Computed values

1. tetragonal AlKSiO4 in No. 82, -1% biaxial strain in the (001) plane: optB88-vdW calculated minimum direct energy gap 4.682 eV
2. rhombohedral BiScPb2O6 in No. 148, -0.75% uniaxial strain along [0001]: HSE06 avg. transverse strain εT 0.140 %
3. tetragonal Ta8Ge in No. 139: r²SCAN ρ_calc 15.84 g/cm^3, average nearest-neighbour interatomic distance 2.823 Å, a 9.635 Å, c lattice constant 3.434 Å, average Ge-site bond length (14 nearest neighbors) 3.009 Å
4. orthorhombic Ni5IrTaTi in No. 25, -0.5% biaxial strain in the (010) plane: mBEEF (remark: doubtful: the average over energy may be far from the value at the Fermi level itself, and can even change the other way) density of states within about 0.2 eV of the Fermi energy 0.332 states/eV per atom
5. MgZrNi in P-62m: r²SCAN bulk modulus 107 GPa
6. tetragonal WGe2 in No. 139, +3.6% biaxial strain in the (001) plane, other dimensions held: optB88-vdW density of states within about 0.2 eV of the Fermi energy 0.360 states/eV per atom, average vF 3.918 10⁵ m/s, strain energy per atom 45.10 meV per atom, average in-plane stress (tensile positive) 11.38 GPa
7. tetragonal In2AsB2P5 in No. 119: PET-OMat-S (machine-learned potential) (remark: doubtful: it relaxed to a cell whose proportions differ from the given one's by over 8%) heat of formation 0.14 eV/atom
8. D0a Pt3Nb, +1% biaxial strain in the (100) plane: rSCAN density of states within about 0.2 eV of the Fermi energy 0.563 states/eV per atom
9. triclinic C10H16O5 in No. 1, at 1 GPa: r2SCAN+D3(BJ) calculated minimum direct energy gap 6.246 eV
10. Sn5C3Ge2 in P3m1, +3.38% shear strain between [1-100] and [11-20]: PBEsol (remark: doubtful) density of states within about 0.2 eV of the Fermi energy 0.182 states/eV per atom, strain energy per atom 3.558 meV per atom
11. graphite (C) in P63/mmc, +0.75% uniaxial strain along [1-100]: r2SCAN+rVV10 a 2.471 Å, c lattice constant 6.655 Å, ρ_calc 2.278 g/cm^3, average nearest-neighbour interatomic distance 1.421 Å, minimum distance from C to its nearest neighbors 1.421 Å, largest C–ligand distance in the first coordination shell 1.428 Å; vs measured: unstrained C (hexagonal diamond, P63/mmc): density 3.51 g/cm³ (theoretical density); unstrained C (hexagonal, P63/mmc): a = 2.461, c = 6.701 Å (293 K)
12. rhombohedral ordered GeS0.25Te0.75 in No. 160: PBEsol shear modulus (VRH average) 29.57 GPa, Hill-averaged Young's modulus 72.84 GPa, elastic stiffness c11 93.75 GPa, elastic stiffness c12 22.23 GPa, elastic stiffness c13 32.94 GPa, elastic stiffness c33 53.10 GPa
13. trigonal Zr2Hf3SSe9 in No. 156: rev-vdW-DF2 (remark: doubtful: the gap is so narrow that the bands may be inverted) direction-averaged hole mass mh (harmonic mean) 0.249 m0
14. U in Im-3m: vdW-DF2 density of states within about 0.2 eV of the Fermi energy 4.952 states/eV per atom, average vF 2.400 10⁵ m/s
15. CoNi2Ag3In6 in Pm: PBEsol heat of formation -0.02 eV/atom
16. orthorhombic TiBa2O3H in No. 71: r²SCAN calculated Eg 0.00 eV